First-principles data

Task: estimate the r²SCAN on HSE06 geometries result for a Lu–Ta defect pair (Lu_{Hf}–Ta_{Hf}) in m-HfO2 (defect charge -1, electron spin 1/2, point symmetry ~C1).
Answer: N↑ − N↓ summed over all Hf atoms 0.10 electrons, N↑ − N↓ summed over all Lu atoms 0.00 electrons, N↑ − N↓ summed over all O atoms 0.26 electrons and N↑ − N↓ summed over all Ta atoms 0.64 electrons